Calculated properties

Zr3Pt2In3 (P-62m); r2SCAN; mean Bader basin volume (Zr) 14.7 Å³; mean Bader basin volume (Pt) 24.8 Å³; mean Bader basin volume (In) 23.6 Å³
Mg₃GeTe₄ (I4̄2m); r2SCAN+rVV10; field gradient Vzz (Ge) -0.154 ×10²¹ V/m²; field gradient's asymmetry (Ge) 0.00; quadrupole coupling size (Ge) 0.729 MHz; highest NQR line (Ge) 0.121 MHz; field gradient Vzz (Te) 12.0 ×10²¹ V/m²; field gradient's asymmetry (Te) 0.06
Ba₂Zn₅Al₃ (P4̄m2); r2SCAN; volume 22.5 Å³/atom
Bi2ZrF11 (Ibam); r2SCAN; wavelength (dip in reflectance) 560 nm; reflectance (dip in reflectance) 3 %
Cr3GaC2 (P63/mmc); r2SCAN; states at the Fermi level per eV per atom of its element (Cr 3d) 0.82; states at the Fermi level per eV per atom of its element (Ga 4s) 0.017; states at the Fermi level per eV per atom of its element (Ga 4p) 0.13; states at the Fermi level per eV per atom of its element (C 2p) 0.20
Li4Sc3PuS8 (R-3m); r2SCAN; mean Bader charge (Li) 0.91 e; mean Bader charge (Sc) 1.88 e; mean Bader charge (Pu) 1.79 e; mean Bader charge (S) -1.38 e
MnNi14As (P4/mmm); r2SCAN; electrons per atom (filled shells, Mn 3d) 5.7; band centre from the Fermi level (filled shells, Mn 3d) -2.76 eV; electrons per atom (filled shells, Ni 3d) 8.8; band centre from the Fermi level (filled shells, Ni 3d) -2.30 eV; electrons per atom (filled shells, As 4s) 1.7; band centre from the Fermi level (filled shells, As 4s) -12.74 eV
ZrS₃ (P2₁/m); r2SCAN+rVV10 shifted to the HSE06 gap; refractive index at 589 nm (perpendicular to the ab plane) 2.78; refractive index at 589 nm (along a) 3.02; refractive index at 589 nm (along b) 3.16
ScAgSb2 (P4/nmm); r2SCAN; mean interband ε2 from 800 to 2500 nm 24
CoRuSb₄ (P2/m); r2SCAN; quadrupole coupling size (Co) 13.1 MHz; highest NQR line (Co) 2.76 MHz
Pd₅Ag₂Bi₂ (C2/m); r2SCAN; mean Bader basin volume (Pd) 17.3 Å³; mean Bader basin volume (Ag) 17.3 Å³; mean Bader basin volume (Bi) 21.5 Å³
BiGaO₃ (R3̄); r2SCAN+rVV10; shear modulus 33.4 GPa; Young's modulus 82.3 GPa; Poisson ratio 0.23; density 7.48 g/cm³; hydrostatic bulk modulus 26.9 GPa; universal anisotropy index 5.0